compound & symmetry & theory & result \\
\hline
NiNTe & P21/c & r2SCAN+rVV10 & V/N 22 A^3/atom \\
C$_{10}$H$_{16}$ClN & No. 4 & r2SCAN+rVV10 & electric field gradient V$_{zz}$ at N 2.83 ×10²¹ V/m²; EFG asymmetry (N) 0.87; modulus of the nitrogen nuclear quadrupole coupling e²Qq/h 1.40 MHz; highest-frequency N NQR line 1.35 MHz; electric field gradient V$_{zz}$ at Cl -2.43 ×10²¹ V/m²; EFG asymmetry (Cl) 0.35 \\
yttrium(III) sulfide (Y$_2$S$_3$) & No. 167 & r2SCAN+rVV10 & distance between the nearest yttrium and sulfur atoms 2.70 Å \\
Ba3Pt2Zn4 & C2/m & r²SCAN & reflectivity (450 nm) 43 %; reflectivity (550 nm) 51 %; reflectivity (633 nm) 57 %; reflectivity (650 nm) 57 % \\
Ag1 C1 Sc3 & No. 221 & r²SCAN & ε″ (interband, 0.5 eV) 27; ε″ (interband, 0.75 eV) 13; ε″ (interband, 1 eV) 11; ε″ (interband, 1.25 eV) 9.4; ε″ (interband, 1.5 eV) 11; ε″ (interband, 2 eV) 13 \\
arsenic(III) oxide (As$_2$O$_3$) & No. 5 & r2SCAN+rVV10 & stiffness matrix element C$_{44}$ 4.9 GPa; stiffness matrix element C$_{55}$ 2.5 GPa; stiffness matrix element C$_{66}$ 16.6 GPa; stiffness matrix element C$_{15}$ -0.8 GPa; stiffness matrix element C$_{25}$ -1.1 GPa; stiffness matrix element C$_{35}$ 1.6 GPa \\
Mo1 Nb11 & No. 65 & r²SCAN & stiffness matrix element C$_{44}$ 8.2 GPa; stiffness matrix element C$_{55}$ 6.0 GPa; stiffness matrix element C$_{66}$ 61.9 GPa \\
As4 Ca2 Co1 Ni3 & No. 115 & r²SCAN & total magnetic moment per atom 0.2 μB/atom \\